First-principles data

PBEsol in Quantum ESPRESSO on r2SCAN+rVV10 geometries gives a shorted capacitor of polar (Pca21) ZrO2 (001) between Pt(111) electrodes (8 cation planes thick, fcc Pt strained to fit the film, abrupt single-domain model, polarization counted from cubic fluorite) (remark: the same calculation in HSE06 missed its lab check; the electrode is strained by up to 5.3%; an electrode reconstructed) a Schottky barrier for holes ΦBp (P toward the contact) of 1.24 eV. PBEsol with a finer k-mesh on r2SCAN+rVV10 geometries gives a shorted capacitor of polar (Pca21) HfO2 (001) between Pd(111) electrodes (8 cation planes thick, fcc Pd strained to fit the film, abrupt single-domain model, polarization counted from cubic fluorite) (remark: the same calculation in HSE06 missed its lab check; the electrode is strained by up to 5.3%; an electrode reconstructed) a Schottky barrier for holes ΦBp (P toward the contact) of 1.34 eV. HSE06 band edges on the r2SCAN+rVV10 line-up predicts that a zero-bias junction of FE Hf₀.₅Zr₀.₅O₂(001) (Pca2_1) with N-terminated NbN(111) on both sides (d = 8 cation planes, ordered cation sublattice, B1-phase NbN strained to be commensurate with the film, one domain, abrupt junctions, P referred to the cubic fluorite parent phase) (remark: this method missed its lab check; an electrode reconstructed) has a Schottky barrier for holes ΦBp (P toward the contact) of 1.68 eV.